wurtzite GaN, H in an interstitial position next to interstitial N, charge +1, spin 1/2, about C1 symmetry, nucleus: Ga with 4 N at 1.89 to 1.97 Å, 2.74 Å from the atom with the most spin by DD-PBE0 on HSE06 geometries (remark: the isotropic part lacks core polarization) -> A_iso(⁶⁹Ga) 76.8 MHz, dipolar hyperfine coupling T(⁶⁹Ga) (A∥ = A_iso + 2T) 16.2 MHz
beta-Ga2O3, N-on-O substitution next to a N-on-O substitution, charge +1, spin 1/2, on the O site with 3 Ga at a mean 1.87 Å and the O site with 3 Ga at a mean 1.87 Å, about C2h symmetry, nucleus: Ga with 4 O at 1.83 to 1.86 Å, 4.16 Å from the atom with the most spin, mean of 4 alike by DD-PBE0 on HSE06 geometries (remark: this charge is never the stable one; the isotropic part lacks core polarization) -> A_iso(⁶⁹Ga) -2.59 MHz, dipolar hyperfine coupling T(⁶⁹Ga) (A∥ = A_iso + 2T) 0.19 MHz